crystal & space group & system & theory & orientationally averaged electronic relative permittivity εr,∞ & long-wavelength refractive index n∞ averaged over polarisation directions & expt. \\
\hline
germanium(IV) selenide & I-42d & (110) plane strained biaxially by +1.5% & r2SCAN+D3(BJ)-ATM & 6.462 & 2.542 & unstrained GeSe2 (phase not stated): refractive index 3.32 (at 589 nm, greatest principal value) \\